C8H24Br2N4 (P21/c) | r2SCAN+rVV10 | electron effective mass at 23° from [10−1] 0.67 mₑ | electron m* (∥ b) 1.7 mₑ | electron effective mass at 4° from [101] 2.2 mₑ
Ac2HgPuO8 (P2/m) | r2SCAN | cell volume per atom 16.4 Å^3/atom
Na2SeF6 (P-31m) | r2SCAN | energy spacing of the two uppermost valence bands 2.06 eV
GaAsO4 (C2221) | r2SCAN | average QTAIM atomic volume of Ga 8.8 Å^3 | average QTAIM atomic volume of As 7.6 Å^3 | average QTAIM atomic volume of O 17.9 Å^3
Pd6AuIn (C2/m) | r2SCAN | DOS at the Fermi level (SOC included) 0.63 per eV per atom
Sr5CaO6 (C2/m) | r2SCAN | ΔEf -3.00 eV atom⁻¹
TlNiOs2O8 (P-3) | r2SCAN+U | net magnetization 0.08 Bohr magnetons per atom
TaMo3 (Cmmm) | r2SCAN | calculated band gap Eg 0.00 eV
NbTe2 (R3m) | r2SCAN+rVV10 | m(Nb) 0.61 μ_B
Y5GeSe5 (C2/m) | r2SCAN+rVV10 | elastic tensor component C11 126 GPa | elastic tensor component C12 21.7 GPa | elastic tensor component C13 38.3 GPa | elastic tensor component C22 180 GPa | elastic tensor component C23 22.1 GPa | elastic tensor component C33 136 GPa
Y6Ni2N (P21/c) | r2SCAN | dNN(Y–N) 2.40 angstrom | dNN(Y–Ni) 2.72 angstrom
C12H12BiCl3N2 (P-1) | HSE06 | calculated Eg (direct) 4.31 eV | calculated E_gap with SO coupling 3.91 eV | calculated direct gap Eg,dir with spin-orbit coupling included 3.96 eV
Ag2AuGa (P4/mmm) | r2SCAN | ΔEf -0.04 eV atom⁻¹
Li3NpV2Se6 (P-1) | r2SCAN | average electron effective mass 18.00 mₑ
Cs3Br3F (C2/m) | r2SCAN+rVV10 | energy above the hull (EAH) 101 meV per atom | cohesion energy 3.03 eV atom⁻¹ | density ρ 3.95 g cm⁻³
Ba2SrLaO4 (P2/m) | r2SCAN (remark: metallic, and in good metals electrons carry most of the heat) | Pugh ratio (K/G) 1.89 | longitudinal elastic wave velocity (vl) 5.03 km s⁻¹ | sound velocity vT (shear mode) 2.80 km s⁻¹ | average sound speed v_avg 3.12 km s⁻¹ | Debye temp. 348 K | minimum lattice thermal conductivity κ_min 0.83 W m⁻¹ K⁻¹